Computed values

[r2SCAN ΔSCF on r2SCAN+rVV10 geometries] bare (111)-oriented rhodium surface, surface Rh atom (bonded to 9 Rh, and to Si of the adsorbate; level with the adsorbate-free surface's top heavy atom; one of 2 alike) beside reacted Si2Cl6 (split into 2 × Cl2Si (on Rh) and 2 × Cl (on Rh)), surface coverage 1.01 nm⁻² (remark: its lab check passed, but had no case like this; other products may be lower): BE(Rh 3d5/2) relative to the Fermi edge with single-line experimental calibration = 307.04 eV, binding energy offset of the rhodium 3d5/2 photoemission peak from the substrate's own peak = -0.18 eV, initial-state term of ΔE_B(Rh 3d5/2) relative to the substrate line = -0.46 eV, final-state relaxation term in BE(Rh 3d5/2) − BE(substrate Rh 3d5/2) = 0.28 eV